{"formula": "calcium gold arsenide (CaAuAs)", "sg": "P-6m2", "case": "uniaxial [1-100] strain of +1.2%", "xc": "MS-PBEl", "average volume per atom [Å^3/atom]": 23.3}
{"formula": "strontium hafnium selenide (Sr3Hf2Se7)", "sg": "I4/mmm", "xc": "DFT (LDA)", "remark": "doubtful: it includes the strain energy of another functional's geometry", "ΔE_f [eV/atom]": -1.64}
{"formula": "Ca3La6BC2Ga3", "sg": "C2/m", "case": "at the lattice parameters of Ca3La6BC2Sn3", "xc": "DFT-PBEsol", "DOS within ~0.4 eV of E_F [states/eV per atom]": 0.981}
{"formula": "titanium zirconium tantalum selenide (TiZrTaSe6)", "sg": "P3m1", "case": "(0001) biaxial strain, ε = +3%", "xc": "r2SCAN+rVV10", "lattice constant a [Å]": 3.718, "c [Å]": 18.20, "crystallographic density D_x [g/cc]": 6.050, "average nearest-neighbor distance [Å]": 2.635, "smallest first-neighbour distance of tantalum [Å]": 2.638, "maximum distance from Ta to its first-shell neighbors [Å]": 2.639}
{"formula": "CaLu2TiP4", "sg": "P2/m", "xc": "vdW-DF-cx", "DOS within ~0.2 eV of E_F [states/eV per atom]": 0.192}
{"formula": "K2Sb2SSe3", "sg": "P1", "case": "at 8 GPa", "xc": "DFT-HSE06", "lattice constant a [Å]": 5.847, "length of lattice vector b [Å]": 6.037, "c [Å]": 6.996, "crystallographic density D_x [g/cc]": 5.137, "average nearest-neighbor distance [Å]": 2.625, "smallest first-neighbour distance of antimony [Å]": 2.397}
{"formula": "Ag2S3", "sg": "Fdd2", "xc": "MACE-MPA-0 (machine-learned potential)", "ΔE_f [eV/atom]": 0.04}
{"formula": "SrLaAgSe3", "sg": "C2/m", "case": "+0.75% biaxial strain in the (010) plane", "xc": "DFT-HSE06", "lattice constant a [Å]": 18.96, "length of lattice vector b [Å]": 4.228, "c [Å]": 8.785, "crystallographic density D_x [g/cc]": 5.556, "average nearest-neighbor distance [Å]": 2.894, "smallest first-neighbour distance of silver [Å]": 2.700}
{"formula": "bismuth ruthenium aluminum oxide (Bi2RuAlO6)", "sg": "R-3", "xc": "rSCAN", "DOS within ~0.2 eV of E_F [states/eV per atom]": 0.418, "spin polarization around the Fermi energy [%]": -99.87, "maximum local spin moment [μB]": 0.768}
{"formula": "lanthanum nickel gallium oxide (La2NiGaO6)", "sg": "C2/m", "case": "spin polarisation off", "xc": "DFT-r2SCAN", "lattice constant a [Å]": 9.450, "length of lattice vector b [Å]": 5.438, "c [Å]": 5.508, "crystallographic density D_x [g/cc]": 7.240, "average nearest-neighbor distance [Å]": 2.038}
{"formula": "lanthanum platinum arsenide (LaPt2As)", "sg": "I-42d", "xc": "OFR2", "ΔE_f [eV/atom]": -0.82}
{"formula": "C10H6Tl2F4N4", "sg": "C2/m", "case": "pressurized to 3 GPa", "xc": "HSE06+D3(BJ)", "computed minimum direct band gap [eV]": 2.992}